First-principles data

Calculations on W on Hf's site next to Y on Hf's site in monoclinic HfO2 (P21/c) (charge -1, spin 1, about C1 symmetry, nucleus: Hf with 7 O at 2.04 to 2.24 Å, 3.4 Å from the atom with the most spin) with r²SCAN on HSE06 geometries (remark: hardly checked against measurements for such a metal; the isotropic part lacks core polarization) yield an isotropic component of the ¹⁷⁷Hf hyperfine tensor of 8.17 MHz and a dipolar ¹⁷⁷Hf hyperfine coupling constant T (A∥ = a_iso + 2T) of 0.23 MHz.